Computed values

At the r²SCAN level, Al2 Cu5 Fe1 (space group P4/mmm) (remark: metallic, and in good metals electrons carry most of the heat) shows a Pugh's ductility index (B/G) of 2.85, a longitudinal elastic wave velocity (vl) of 5.44 km s⁻¹, a speed of sound (transverse waves) of 2.66 km s⁻¹, an average acoustic velocity of 2.99 km s⁻¹, a characteristic Debye temperature Θ of 387 K and a theoretical minimum κL of 1.1 W/m·K.

At the r²SCAN level, Co2 Ge1 Si1 Y1 (space group I4mm) (remark: metallic, and in good metals electrons carry most of the heat) shows a Pugh's ductility index (B/G) of 1.54, a longitudinal elastic wave velocity (vl) of 6.37 km s⁻¹, a speed of sound (transverse waves) of 3.76 km s⁻¹, an average acoustic velocity of 4.16 km s⁻¹, a characteristic Debye temperature Θ of 503 K and a theoretical minimum κL of 1.3 W/m·K.

At the r²SCAN level, B2 Ir3 Zn1 (space group Pmma) (remark: metallic, and in good metals electrons carry most of the heat) shows a Pugh's ductility index (B/G) of 2.48, a longitudinal elastic wave velocity (vl) of 4.95 km s⁻¹, a speed of sound (transverse waves) of 2.53 km s⁻¹, an average acoustic velocity of 2.84 km s⁻¹, a characteristic Debye temperature Θ of 371 K and a theoretical minimum κL of 1.1 W/m·K.

At the r2SCAN+rVV10 level, Ca3 Se2 Te1 (space group P-3m1) shows a Pugh's ductility index (B/G) of 1.47, a longitudinal elastic wave velocity (vl) of 4.81 km s⁻¹, a speed of sound (transverse waves) of 2.87 km s⁻¹, an average acoustic velocity of 3.18 km s⁻¹, a characteristic Debye temperature Θ of 313 K and a theoretical minimum κL of 0.64 W/m·K.

According to r²SCAN, Cu1 Gd2 Rb1 S4 (space group Cmcm) has a Pugh's ductility index (B/G) of 1.71, a longitudinal elastic wave velocity (vl) of 4.41 km s⁻¹, a speed of sound (transverse waves) of 2.53 km s⁻¹, an average acoustic velocity of 2.81 km s⁻¹, a characteristic Debye temperature Θ of 290 K and a theoretical minimum κL of 0.63 W/m·K.

At the r²SCAN level, Ag2 F8 Si1 (space group C2/m) shows a Pugh's ductility index (B/G) of 3.60, a longitudinal elastic wave velocity (vl) of 3.86 km s⁻¹, a speed of sound (transverse waves) of 1.74 km s⁻¹, an average acoustic velocity of 1.96 km s⁻¹, a characteristic Debye temperature Θ of 250 K and a theoretical minimum κL of 0.75 W/m·K.

According to r²SCAN, Ca4IrGa12 (space group Im-3m) (remark: metallic, and in good metals electrons carry most of the heat) has a Pugh's ductility index (B/G) of 2.12, a longitudinal elastic wave velocity (vl) of 4.24 km s⁻¹, a speed of sound (transverse waves) of 2.28 km s⁻¹, an average acoustic velocity of 2.54 km s⁻¹, a characteristic Debye temperature Θ of 283 K and a theoretical minimum κL of 0.68 W/m·K.

According to r²SCAN, Ba2 O8 P2 Zn1 (space group C2/m) has a Pugh's ductility index (B/G) of 2.87, a longitudinal elastic wave velocity (vl) of 4.83 km s⁻¹, a speed of sound (transverse waves) of 2.36 km s⁻¹, an average acoustic velocity of 2.65 km s⁻¹, a characteristic Debye temperature Θ of 312 K and a theoretical minimum κL of 0.83 W/m·K.